Al4Cu3Ru [P4/mmm] by vdW-DF-cx -> mean density of states in a window of roughly ±0.2 eV centred on E_F 0.258 states/eV per atom
ThCs2I4Br2 [C2/m] by GGA-PBEsol -> cell volume per atom 44.0 Å³/atom
antiperovskite SnBa3O by SevenNet-0 (machine-learned potential) -> enthalpy of formation -1.46 eV/atom
MoTaNb2 [Fm-3m] by SevenNet-0 (machine-learned potential) -> isotropic aggregate V_P 4.524 km s⁻¹, v_t (polycrystal) 1.191 km s⁻¹, Θ_D (elastic) 155.6 K
Al2InSc2N5 [R-3m] by GGA-PBEsol -> stiffness matrix element C13 95.24 GPa, stiffness matrix element C33 479.9 GPa, stiffness matrix element C44 137.0 GPa, Poisson's ratio (Voigt–Reuss–Hill average) 0.225, isotropic aggregate V_P 8.886 km s⁻¹, v_t (polycrystal) 5.295 km s⁻¹
GeAs2Te4 [R-3m] by HSE -> calculated min. direct gap 0.517 eV
PdRuSi2 [Fm-3m] by MACE-MPA-0 (machine-learned potential) -> enthalpy of formation -0.32 eV/atom
kesterite copper zinc tin selenide [I-4], biaxially strained by +2% in the (001) plane by r²SCAN -> strain perpendicular to the (001) plane -2.487 %
KAg3TiSe4 [P-43m] by GW (G0W0@HSE06) -> calculated band-gap energy 2.49 eV
Tl2HSeBr [P21/m] by M05-2X -> calculated band-gap energy 4.49 eV
SnInAgTe3Se [P1] by GGA-PBEsol -> v_t (polycrystal) 1.554 km s⁻¹, Θ_D (elastic) 162.9 K, harmonic average of the effective mass of holes over crystal directions 0.227 m_e
NbTi2Si2 [P4/mbm], uniaxial [110] strain of +3% by r²SCAN -> a-axis lattice constant 6.783 Å, c 3.381 Å, crystallographic density D_x 5.230 g cm⁻³, mean nearest-neighbor separation 2.520 Å, shortest Nb–neighbor distance in the first coordination shell 2.653 Å, first-shell Nb bond distance (max.) 2.705 Å
rutile germanium(IV) oxide, uniaxial [001] strain of +2% by G0W0+BSE -> n at 589 nm including e–h interaction 1.951 [lab value: unstrained GeO2 (tetragonal, rutile, P42/mnm): refractive index = 2.05]
Cd2SnK2Te4 [C2/m] by EV93 (remark: doubtful) -> harmonic average of the effective mass of holes over crystal directions 0.677 m_e
Mg4CdS2Te3 [Cm] by r2SCAN+rVV10 -> conduction-band effective mass 0.22 m_e
HfGeN2O [I4mm] by SevenNet-0 (machine-learned potential) (remark: without LO-TO splitting) -> highest Γ-point phonon frequency 833 cm-1
Al2WTi3 [P4/mmm] by GGA-PBEsol -> enthalpy of formation -0.31 eV/atom
SrCaCuGa [R3m] by r²SCAN -> mean density of states in a window of roughly ±0.2 eV centred on E_F 0.742 states/eV per atom, average v_F 3.914 10⁵ m/s, unscreened plasma energy averaged over polarisation directions 3.750 eV, intraband plasma frequency ω_p (E ∥ ab) 3.836 eV, Drude ħω_p (c-axis component) 3.572 eV, direction-averaged resistivity scaling figure of merit (ρ_0λ) 18.23 10⁻¹⁶ Ω m²
ZnBa2SeO6 [Fm-3m], +2.4% biaxial (001) strain at constant perpendicular cell length by B1WC -> calculated band-gap energy 0.95 eV
Au2TiNb2 [I4/mmm] by HSE -> calculated band-gap energy 0.00 eV
Ni8ReCr [P4/m] by GGA-PBEsol -> cell volume per atom 10.8 Å³/atom
Sn2HfSr2BaO9 [P3m1] by MACE-MPA-0 (machine-learned potential) -> cell volume per atom 14.2 Å³/atom
ordered Mg0.25Hg0.75S [P3m1] by PET-OMat-S (machine-learned potential) -> lowest q = 0 optical phonon frequency ν_opt (minus sign if imaginary) 24.58 cm-1
AlCu3 [I4/mmm] by SG4 -> lowest q = 0 optical phonon frequency ν_opt (minus sign if imaginary) 155.8 cm-1